First-principles data

crystal, symmetry, functional, remark, result
Zn4CdO5, C2/m, PBEsol, -, polycrystalline shear modulus in the Voigt-Reuss-Hill approximation 58.96 GPa; E_Hill 158.6 GPa; ν_VRH 0.345; vL (polycrystal) 5.844 km/s; vt (polycrystal) 2.846 km/s
Al2Ga2PN3, R3m, PET-MAD-S 1.6 (machine-learned potential), -, polycrystalline shear modulus in the Voigt-Reuss-Hill approximation 80.78 GPa; E_Hill 207.5 GPa; C11 272.1 GPa; C12 103.6 GPa; C13 87.48 GPa; C33 346.0 GPa
PdMg2, I4/mcm, PBEsol, -, polycrystalline shear modulus in the Voigt-Reuss-Hill approximation 29.38 GPa; E_Hill 76.64 GPa; C11 93.99 GPa; C12 66.74 GPa; C13 31.58 GPa; C33 140.2 GPa
NbPd2Al, P4/mmm, SevenNet-0 (machine-learned potential), -, polycrystalline shear modulus in the Voigt-Reuss-Hill approximation 26.79 GPa; E_Hill 75.46 GPa; C11 158.8 GPa; C12 134.7 GPa; C13 117.4 GPa; C33 180.5 GPa
Sn5GeSi4C2, Cm, PET-OMAD-S (machine-learned potential), -, polycrystalline shear modulus in the Voigt-Reuss-Hill approximation 38.80 GPa; E_Hill 99.07 GPa; Γ-point frequency of the computational cell's topmost phonon branch 764.0 cm-1; ΔE_mix vs. Imm2 Ge3Si2C and Imm2 Sn3Si2C 38.58 meV per atom; ν_VRH 0.277; vL (polycrystal) 4.925 km/s
Ag2FePd3, P4/mmm, EAM (force field), doubtful: it relaxed to a cell whose proportions differ from the given one's by over 8%, polycrystalline shear modulus in the Voigt-Reuss-Hill approximation 43.12 GPa; E_Hill 118.0 GPa; C11 234.7 GPa; C12 97.24 GPa; C13 132.2 GPa; C33 163.5 GPa
inverse perovskite InLa3N, -, PET-OMAD-S (machine-learned potential), -, polycrystalline shear modulus in the Voigt-Reuss-Hill approximation 30.99 GPa; E_Hill 80.44 GPa; C11 124.5 GPa; C12 37.23 GPa; C44 24.57 GPa; ν_VRH 0.298
Sn2Ge3Si3, R3m, SevenNet-0 (machine-learned potential), -, polycrystalline shear modulus in the Voigt-Reuss-Hill approximation 14.57 GPa; E_Hill 40.06 GPa; C11 75.14 GPa; C12 42.66 GPa; C13 40.27 GPa; C33 85.05 GPa